Calculated properties

## potassium lithium cadmium oxide (KLiCdO2) (P3m1)
DFT (PBEsol) results
single-crystal elastic constant C13: 44.16 GPa
single-crystal elastic constant C33: 118.1 GPa
single-crystal elastic constant C44: 35.10 GPa
νH: 0.279
longitudinal wave speed cL in a polycrystal: 4.928 km/s
transverse sound velocity vt of the polycrystalline aggregate: 2.728 km/s

## SnSTe (C2/m)
rev-vdW-DF2 results
volume per atom: 29.6 Å³/atom